Calculated properties

We ran r2SCAN+rVV10 on GeLa2S(10-14) [R-3m] and found that its WF is 3.4 eV.
When Ga2InN3 [Cmc21] is calculated with HSE06, the magnetization M is 0.0 μ_B/atom.
When Au2CuZr6(113) [Fmmm] is calculated with PBEsol, the γ_surf is 1.9 J m-2.
We ran r²SCAN on MoO4Zn2 [P4122] and found that its bulk modulus is 186 GPa.